First-principles data

When the reaction 1/2 [Cu(Me-amd)]2(g) + 7/2 [AlH(CH3)2]2(g) → CuAl2(s) + Al(Me-amd)(CH3)2(g) + 4 Al(CH3)3(g) + 7/2 H2(g) (Me-amd: N,N'-dimethylacetamidinate) is calculated with rev-vdW-DF2 (remark: this method missed its lab check, putting depositions too far uphill), the electronic reaction energy is -0.23 eV, the reaction free energy with each gas at 1 bar (200 °C) is -3.58 eV, the reaction free energy with each gas at 1 bar (300 °C) is -4.22 eV and the reaction free energy with each gas at 1 bar (400 °C) is -4.86 eV.
When a Ga atom (bonded to 5 O; 3.70 Å from the defect) at an O vacancy holding two H (charge +2; as one H on metal and a hydroxyl; the missing O was bonded to 3 Ga; nearest metals Ga at 1.8 Å, Ga at 1.9 Å, Ga at 2.3 Å, Ga at 3.0 Å and Ga at 3.7 Å) in amorphous Ga2O3 is calculated with HSE06 on r2SCAN geometries (remark: such values missed their lab check; a learned potential made the glass; the sign means little, as η is near 1), the quadrupole coupling C_Q of ⁷¹Ga is 17.4 MHz.
We ran HSE06 on r2SCAN geometries on an extra Al atom in amorphous GeSe2 (charge +1, mean over cells) (remark: not checked against measurements; a learned potential made the glass; the guest binds to a flaw of the glass in some cells; a lower path may be missing) and found that its barrier to migrate 10 Å from its lowest site is 2.60 eV.
We ran HISS on a Si dangling bond (backed by three Si, a centre of the Pb family) with added F near the interface of SiO2 on Si(001) (model 2) (1.1 Å into the Si from interface 1) (remark: one site in one model; shallow levels aren't counted; a lower structure may be missing) and found that its stable charge across the gap of Si is 0.00 e.
We ran LDA on r2SCAN+rVV10 geometries on an isolated slab with 6 metal-atom layers built from bulk P21/c Hf0.5Zr0.5O2 in the (-111) orientation (plane-by-plane Hf–Zr alternation, no passivation, In_Hf ×2 and V_O ×1 per 44 Å², dopants in the outermost cation plane) (remark: not checked against measurements) and found that its solution energy (taking up bixbyite In2O3 and giving off monoclinic HfO2) is 0.072 eV per In and its change on doping in the vacuum-level step (face near the dopants minus far face) is -0.52 eV.
When the reaction Al(CH3)3* → Al(CH3)2* + CH3* on Al/Co-terminated CoAl(110) precovered with 3.3 CH2CHCH2 per nm² (0.91 nm² cell) is calculated with harmonic transition-state theory on RPBE//rev-vdW-DF2 (remark: only an estimate, as no saddle converged; DFT didn't follow the whole path; the reactant is unbound in this method, so this means little), the log10 of the forward rate constant in s⁻¹ (200 °C) is 6.5, the log10 of the forward rate constant in s⁻¹ (300 °C) is 7.5 and the log10 of the forward rate constant in s⁻¹ (400 °C) is 8.2.
We ran HSE06 on r2SCAN geometries on monoclinic β-Ga2O3 (C2/m) with 5.56% of the O atoms replaced by I (3.2×10²¹ cm⁻³) (periodic array of neutral dopants, site next to 3 Ga (1 tetrahedral), undoped r2SCAN lattice, no SOC) (remark: not checked against measurements) and found that its spectral weight kept by the unfolded band (at the Fermi surface) is 64 %, its share of the band on I (at the Fermi surface) is 2.3 % and its share of the band on the replaced atom before doping (at the Fermi surface) is 3.2 %.
We ran HISS on interstitial H next to interstitial H in β-Si3N4 (P63/m) (net spin 1 μB at charge -1 and 0 μB at charge -2, in a metastable form at charge -1) (remark: one charge is never the lowest (negative U); the pair isn't bound at some charges; such values missed their lab check) and found that its emission width at 0 K (electron capture at charge -1) is 0.97 eV and its emission width at 0 K (hole capture at charge -2) is 0.56 eV.
When the gas-phase ligand-exchange reaction HfF4 + SiH2I2 → HfF3I + SiH2FI is calculated with ωB97M-V//ωB97X-D3(BJ) (remark: not checked against measurements), the activation enthalpy at 298 K (from separated reactants, singlet path) is 31.0 kJ/mol.
We ran HSE06 on C on Ga's site with added H near the interface of Al2O3 on GaN(0001) (3.3 Å from the Al2O3/Ga-face GaN(0001) interface (interface 1), on the GaN side) (remark: one site in one model; a metastable level; the passivant doesn't stay bonded at the defect; includes a wider rearrangement of the stack; involves a charge at which the stack's own anions bond to each other; this method missed its lab check) and found that its transition level above valence band of GaN (+4/+3) is 1.68 eV.
We ran RPBE on rescaled rev-vdW-DF2 geometries on Co substituting for one Ru atom at a depth of 3.0 Å in Ru(10-10) (remark: the same calculation in rev-vdW-DF2 missed its lab check on pure metals; its moment differs between functionals, so its structure may too; a lower magnetic state may have been missed) and found that its substitution energy (Co taken from ferromagnetic solid Co, Ru returned to solid Ru) is 0.41 eV.
When the Ga_Si–Au_Si center in diamond cubic Si (minimum-energy configuration at every charge state) is calculated with HSE06 (remark: the spin is unsure), the transition level above the valence band top at a hydrostatic volume change of -1.5% (0/-1) is 0.668 eV, the transition level above the valence band top at a hydrostatic volume change of +1.5% (0/-1) is 0.680 eV, the transition level above the valence band top at -2% biaxial strain in the (001) plane in the most favourable orientation (0/-1) is 0.451 eV, the transition level above the valence band top at +2% biaxial strain in the (001) plane in the most favourable orientation (0/-1) is 0.429 eV, the transition level above the valence band top at -1% strain under uniaxial stress along [110] in the most favourable orientation (0/-1) is 0.576 eV and the transition level above the valence band top at +1% strain under uniaxial stress along [110] in the most favourable orientation (0/-1) is 0.575 eV.
We ran HISS on interstitial Ru in 4H-SiC (P63mc) (net spin 1 μB at charge +1 and 0 μB at charge 0, in a metastable form at charge +1) (remark: one charge is never the lowest (negative U); such values missed their lab check) and found that its vertical emission energy if radiative (electron capture at charge +1) is 1.29 eV, its vertical photoionization energy (electron release from charge 0) is 2.27 eV, its vertical emission energy if radiative (hole capture at charge 0) is 1.41 eV and its vertical photoionization energy (hole release from charge +1) is 2.39 eV.
We ran TASK on r2SCAN+rVV10 geometries on a shorted capacitor of polar (Pca21) Hf0.5Zr0.5O2 (001) between W(110) electrodes (8 cation planes thick, ordered alloy, bcc W strained to fit the film, abrupt single-domain model, polarization counted from cubic fluorite, with 1/2 O removed for each outermost cation at its top interface, polarized away from the top interface) (remark: not checked against measurements) and found that its out-of-plane electric field in the film (negative if it opposes the polarization) is 3.2 MV/cm.
We ran r2SCAN on an O atom (bonded to 3 In and 1 Ga; 3.10 Å from the defect) at an O vacancy holding two H (charge +2; as one H on metal and a hydroxyl; the missing O was bonded to 3 In and 1 Zn; nearest metals In at 2.1 Å, In at 2.3 Å, Zn at 2.3 Å, In at 2.6 Å and Ga at 3.3 Å) in amorphous In-Ga-Zn oxide (In:Ga:Zn = 4:1:1) (remark: not checked against measurements; a learned potential made the glass; without the cell's charged background, about 0.2 eV higher per unit of positive charge; with the core hole its sign may differ) and found that its initial-state O 1s binding-energy shift (relative to its element's mean in the defect-free film) is 0.51 eV and its initial-state O 1s binding-energy shift (relative to the same atom without the defect) is 0.09 eV.
When Zn-doped tetragonal (P42/nmc) Hf0.5Zr0.5O2 with Zn on 3.12% of cation sites and compensating vacancies on 1.56% of O sites (coherent with the (111) plane of the polar phase at -2% biaxial strain, in its own most stable orientation, one SQS supercell (Zr16Hf15ZnO63)) is calculated with LDA (remark: not checked against measurements; the tetragonal cell is distorted, and is tetragonal only on average), the computed band gap (counting any defect levels) is 3.9 eV.
We ran PBEsol ΔSCF on r2SCAN+rVV10 geometries on a C atom (in C13H17HfO4; bonded to H, 2 C and Hf; C-C 1.41 to 1.42 Å, C-Hf 2.53 Å; one of 4 alike) of the adsorbed product of the step O-Hf(MeCp)2(OMe)* + O3 → O-Hf(MeCp)(OMe)(MeCpO3)* (earlier: Hf(MeCp)2Me(OMe) binds at O-H and loses Me as CH4) on (101) face of alpha-cristobalite SiO2 carrying 4.9 hydroxyls per square nanometre as single silanols (areal coverage of 0.61 per square nanometer) (remark: not checked against measurements; the product may have lower forms) and found that its core-level C 1s binding-energy shift (relative to C bonded to H, 2 C and Hf in gaseous Hf(MeCp)2Me(OMe), a mean over 4 such atoms) is 0.48 eV.
We ran r2SCAN+rVV10 on m-phase Hf0.5Zr0.5O2 with P21/c symmetry (coherent with the (011) plane of the polar phase at -3% biaxial strain, in its own most stable orientation, one SQS supercell (Hf16Zr16O64)) (remark: not checked against measurements) and found that its energy relative to the polar Pca21 film is -88.6 meV per formula unit.
We ran ωB97M-V/C-PCM//B3LYP-D4 on the aqueous oxidation of the Si-H bond of Si(CH3)3-H (a cluster model of hydrogen-rich SiC or SiCO) by HO2⁻ (3 further explicit waters, etchant at 1 mol/L, multistep oxidation) (remark: this method missed its lab check) and found that its Gibbs energy barrier at 25 °C (largest rise from the reactants or any minimum reached first) is 104.6 kJ/mol and its log10 of the Eyring rate per bond in s⁻¹ (25 °C, 1 mol/L of etchant) is -5.5.
When *IrCl3 → *IrCl2 + *Cl on C2H5*-precovered Ir(111), 4.8 C2H5* nm⁻² (surface cell area 1.03 nm²) is calculated with r2SCAN+rVV10//rev-vdW-DF2 (remark: the same calculation in rev-vdW-DF2 missed its lab check on clean surfaces' barriers; the layer rearranges into a higher form than its reference, and a lower one may exist), the activation barrier from the adsorbed reactant is 0.42 eV, the energy of the transition state relative to the gas-phase reactant is -3.65 eV and the energy of the transition state less that on the clean surface, both relative to the gas is 1.01 eV.
When a C atom (bonded to H, 2 C and Hf, and to Mo of the surface) of intact adsorbed HfCp(NMe2)3 on Mo(110) (clean surface) (areal coverage of 0.89 per square nanometer) is calculated with PBEsol ΔSCF on r2SCAN+rVV10 geometries (remark: its lab check passed, but had no case like this; partly dissociated, with a bond stretched by over 18%), the core-level C 1s binding energy (from the Fermi level, calibrated to one measured line) is 284.17 eV.
When diffusion of the pair of substitutional Co and a vacancy on Ni sites in bulk CsCl-type NiAl is calculated with RPBE (remark: not checked against measurements), the migration barrier is 2.82 eV.
When an O atom (bonded to 3 In and 1 Ga at 1.82 to 2.52 Å) in amorphous 3:2:1 indium-gallium-zinc oxide (defect-free, melt-quenched sample 4) is calculated with r2SCAN with semicore states (remark: such values missed their lab check; a learned potential made the glass), the quadrupole coupling C_Q of ¹⁷O is 3.57 MHz.
We ran DD-PBE0 on HSE06 geometries on La on Hf's site next to a vacancy of O in HfZrO4 (Pc) (polar orthorhombic phase, Hf and Zr in alternate (001) planes, charge 0, spin 1/2, on the O site with 2 Hf and 1 Zr at a mean 2.11 Å, about C1 symmetry, nucleus: O with 2 Hf at 2.12 to 2.24 Å and 2 Zr at 2.15 to 2.20 Å, 2.2 Å from the atom with the most spin) and found that its isotropic ¹⁷O hyperfine coupling a is -10.4 MHz, its axial ¹⁷O hyperfine coupling b (A∥ = a + 2b) is -1.44 MHz, its quadrupole coupling eQVzz/h of ¹⁷O is -1.24 MHz and its net spin on the atom (in its Voronoi cell) is 0.011 electrons.